First-principles data

1. K2FeGaTe4 [I-42m]: r2SCAN+rVV10 electron density-of-states effective mass 3.02 m_e, electron effective mass in the lightest direction 2.01 m_e, electron effective mass in the heaviest direction 2.92 m_e, energy separation to the next conduction band at the CBM 0.19 eV, density of states effective mass of holes m_dh 5.67 m_e, lowest hole effective mass in any crystal direction 2.07 m_e
2. K5Te3 [I4/m]: r2SCAN+rVV10 electron density-of-states effective mass 3.02 m_e, electron effective mass in the lightest direction 0.08 m_e, energy separation to the next conduction band at the CBM 3.68 eV, density of states effective mass of holes m_dh 3.84 m_e, lowest hole effective mass in any crystal direction 2.78 m_e, maximum eigenvalue of the hole effective-mass tensor 5.86 m_e
3. Zn3(BO3)2 [C2/c]: r²SCAN electron density-of-states effective mass 0.44 m_e, electron effective mass in the lightest direction 0.43 m_e, electron effective mass in the heaviest direction 0.46 m_e, energy separation to the next conduction band at the CBM 1.68 eV, density of states effective mass of holes m_dh 5.18 m_e, lowest hole effective mass in any crystal direction 2.32 m_e
4. Mg2Ga2Se2S3 [P-3m1]: r2SCAN+rVV10 electron density-of-states effective mass 0.21 m_e, electron effective mass in the lightest direction 0.15 m_e, electron effective mass in the heaviest direction 0.43 m_e, energy separation to the next conduction band at the CBM 0.64 eV, density of states effective mass of holes m_dh 4.73 m_e, lowest hole effective mass in any crystal direction 1.47 m_e
5. AsSeI [P212121]: r2SCAN+rVV10 electron density-of-states effective mass 1.348 m_e, electron effective mass in the lightest direction 0.36 m_e, electron effective mass in the heaviest direction 1.396 m_e, energy separation to the next conduction band at the CBM 0.00 eV, density of states effective mass of holes m_dh 3.083 m_e, lowest hole effective mass in any crystal direction 1.303 m_e
6. GeSb2Se4 [R-3m]: r2SCAN+rVV10 electron density-of-states effective mass 0.19 m_e, electron effective mass in the lightest direction 0.15 m_e, electron effective mass in the heaviest direction 0.43 m_e, energy separation to the next conduction band at the CBM 0.64 eV, density of states effective mass of holes m_dh 0.20 m_e, lowest hole effective mass in any crystal direction 0.19 m_e
7. MgAl2Te4 [R-3m]: r2SCAN+rVV10 electron density-of-states effective mass 1.39 m_e, electron effective mass in the lightest direction 0.28 m_e, electron effective mass in the heaviest direction 0.58 m_e, energy separation to the next conduction band at the CBM 0.34 eV, density of states effective mass of holes m_dh 5.75 m_e, lowest hole effective mass in any crystal direction 1.15 m_e
8. BiSbBr2 [C2/m]: r2SCAN+rVV10 electron density-of-states effective mass 0.78 m_e, electron effective mass in the lightest direction 0.17 m_e, electron effective mass in the heaviest direction 2.71 m_e, energy separation to the next conduction band at the CBM 0.43 eV, density of states effective mass of holes m_dh 0.44 m_e, lowest hole effective mass in any crystal direction 0.29 m_e
9. SrCa(TeO3)2 [P21/m]: r²SCAN electron density-of-states effective mass 1.43 m_e, electron effective mass in the lightest direction 0.83 m_e, electron effective mass in the heaviest direction 3.16 m_e, energy separation to the next conduction band at the CBM 0.65 eV, density of states effective mass of holes m_dh 1.96 m_e, lowest hole effective mass in any crystal direction 0.98 m_e
10. Cu2WSe4 [I-42m]: r2SCAN+D4 electron density-of-states effective mass 2.61 m_e, minimum interband spacing to the next-higher band over near-edge electron states 0.00 eV, electron effective mass in the lightest direction 1.46 m_e, electron effective mass in the heaviest direction 3.70 m_e, energy separation to the next conduction band at the CBM 0.04 eV, density of states effective mass of holes m_dh 2.83 m_e
11. CaI2 [P-3m1]: r2SCAN+rVV10 electron density-of-states effective mass 2.28 m_e, electron effective mass in the lightest direction 0.56 m_e, electron effective mass in the heaviest direction 2.89 m_e, energy separation to the next conduction band at the CBM 1.87 eV, density of states effective mass of holes m_dh 1.16 m_e, lowest hole effective mass in any crystal direction 0.43 m_e
12. ZnGeAs2 [Pna21]: r2SCAN+rVV10 electron density-of-states effective mass 0.22 m_e, electron effective mass in the lightest direction 0.15 m_e, electron effective mass in the heaviest direction 0.40 m_e, energy separation to the next conduction band at the CBM 0.12 eV, density of states effective mass of holes m_dh 0.50 m_e, lowest hole effective mass in any crystal direction 0.22 m_e; vs measured: ZnGeAs2 (chalcopyrite, I-42d): hole mass 0.4 m_e